DFT results

ZnMgO2 (P4/mmm, No. 123), +0.5% uniaxial strain along [110] / PET-OMAD-S (machine-learned potential) / energy relative to the unstrained cell 0.142 meV/atom / uniaxial stress, positive in tension 0.946 GPa
SnPb3S4 (R-3m, No. 166), +1.2% biaxial strain in the (0001) plane / DFT (LDA) / energy relative to the unstrained cell 2.018 meV/atom / mean in-plane stress, positive in tension 1.097 GPa
Ag3PS4 (Pmn21), +1% biaxial strain in the (001) plane / r2SCAN+D3(BJ)-ATM / energy relative to the unstrained cell 1.114 meV/atom / mean in-plane stress, positive in tension 0.877 GPa
Zn6S5Te (Cm, No. 8), +2% uniaxial strain along [010] / DFT (r2SCAN) / energy relative to the unstrained cell 2.315 meV/atom / uniaxial stress, positive in tension 1.754 GPa
Bi6La3SbAs2 (C2/m, No. 12), +1% biaxial strain in the (010) plane / PET-OMat-S (machine-learned potential) (remark: doubtful: it relaxed to a cell whose proportions differ from the given one's by over 8%) / energy relative to the unstrained cell 2.147 meV/atom / mean in-plane stress, positive in tension 1.115 GPa
GaPtZrLi (F-43m, No. 216), +1.5% biaxial strain in the (001) plane / DFT-PBEsol / energy relative to the unstrained cell 3.594 meV/atom / mean in-plane stress, positive in tension 2.573 GPa
cubic Sr2Si (Fm-3m), -0.8% biaxial strain in the (001) plane / vdW-DF-cx / energy relative to the unstrained cell 1.053 meV/atom / mean in-plane stress, positive in tension -0.608 GPa
NbZrAs (I4/mmm, No. 139), -0.8% biaxial strain in the (001) plane / PET-OMAD-S (machine-learned potential) / energy relative to the unstrained cell 1.642 meV/atom / mean in-plane stress, positive in tension -1.899 GPa
Zn2HgCdTe4 (Cm, No. 8), +1% uniaxial strain along [100] / Stillinger-Weber (force field) / energy relative to the unstrained cell 0.545 meV/atom / uniaxial stress, positive in tension 0.572 GPa
B2NP (P3m1), +2% biaxial strain in the (10-10) plane / DFT (r2SCAN) / energy relative to the unstrained cell 12.18 meV/atom / mean in-plane stress, positive in tension 11.01 GPa
InNaRb2F6 (I4/m, No. 87), +2.4% biaxial strain in the (110) plane / DFT-PBEsol / energy relative to the unstrained cell 4.319 meV/atom / mean in-plane stress, positive in tension 1.657 GPa
chalcopyrite SnZnN2 (I-42d, No. 122), +2% uniaxial strain along [001], other dimensions held / DFT (r2SCAN) / energy relative to the unstrained cell 3.441 meV/atom / uniaxial stress, positive in tension 4.240 GPa